AgAl [R-3m], (11-20) surface, 5.9 Å film by PW91 (remark: doubtful: it includes the strain energy of another functional's geometry) => surface energy 0.8 J/m²